{"formula": "tetragonal BaMgZnGa2", "sg": "I-4m2, #119", "xc": "PBEsol", "single-crystal elastic constant C33 [GPa]": 77.65, "single-crystal elastic constant C44 [GPa]": 38.57, "VRH Poisson's ratio": 0.226}
{"formula": "cubic Ba4ScNb3O12", "sg": "Im-3m, #229", "case": "B_i^×, 40 atoms/cell", "xc": "PBEsol", "N(E) within ~0.4 eV of EF [states/eV per atom]": 0.194}